crystal & system & functional & remark & E_vac(P+ face) − E_vac(P− face) [eV] \\
\hline
6-cation-layer free-standing (0001) slab of hexagonal wurtzite GaN (P63mc) & 2×2 cell, with 2 × (NH2⁻ added on the positive face and H⁺ added on the negative face) per 35 Å² cell & LDA on r2SCAN+rVV10 geometries & not checked against measurements; unsure, as the film's gap is nearly or fully closed in r2SCAN+rVV10; sensitive to the arrangement of H & -3.06 \\
isolated slab with 12 metal-atom layers built from bulk ferroelectric Pca21 Hf0.5Zr0.5O2 in the (011) orientation & polar axis c, Hf and Zr in alternate planes, with 3 H2O taken up on each face and 1 × (H⁺ taken off on the positive face and H⁺ added on the negative face) per 37 Å² cell & r2SCAN+rVV10 & not checked against measurements; some molecules are loosely bound and turn easily; sensitive to the arrangement of H & -0.51 \\
isolated slab with 8 metal-atom layers built from bulk ferroelectric Pca21 ZrO2 in the (101) orientation & polar axis c, with 1 × (3 O replaced by 2 N) on each face per 37 Å² cell, faces named by its polarization as cut & PBEsol on r2SCAN+rVV10 geometries & not checked against measurements; the film left that phase as it relaxed, and what it became depends on the search & 0.01 \\